DFT results

the gas-phase ion-pair formation e⁻ + SiMe(NEt2) → SiMe⁻ + NEt2⁺ (rearranged) + e⁻ | r2SCAN-D4//ωB97X-D3(BJ) (remark: not checked against measurements) | thermochemical threshold energy at 0 K: 7.98 eV
Ga2O3 in the amorphous phase, Ga atom (bonded to 5 O; 2.69 Å from the defect) at interstitial H (charge +1; as a hydroxyl; nearest metals Ga at 2.3 Å, Ga at 2.4 Å, Ga at 2.5 Å, Ga at 2.7 Å and Ga at 3.1 Å) | r2SCAN (remark: not checked against measurements; a learned potential made the glass; without the cell's charged background, about 0.2 eV higher per unit of positive charge; with the core hole its sign may differ) | initial-state Ga 1s binding-energy shift (relative to its element's mean in the defect-free film): 0.16 eV | initial-state Ga 1s binding-energy shift (relative to the same atom without the defect): 0.07 eV
gaseous AlCl(NH2), name: amidochloroaluminium | ωB97M-V//ωB97X-D3(BJ) | change in the cation's energy on relaxing from the neutral's geometry: -1.03 eV | change in the anion's energy on relaxing from the neutral's geometry: -0.43 eV
4H-silicon carbide, Pd_C center, 4H polytype, hexagonal (h) C site, charge +2, no free-carrier scattering, 1e20 defects/cm³ | r2SCAN + T-matrix and Boltzmann transport (remark: this method missed its lab check on dopants that give free carriers; the defect's scattering is probably a little low) | mean phonon-defect scattering rate (2 THz): 100 ns⁻¹ | mean phonon-defect scattering rate (3 THz): 44 ns⁻¹ | mean phonon-defect scattering rate (4 THz): 16 ns⁻¹ | mean phonon-defect scattering rate (6 THz): 29 ns⁻¹ | mean phonon-defect scattering rate (8 THz): 85 ns⁻¹ | mean phonon-defect scattering rate (12 THz): 120 ns⁻¹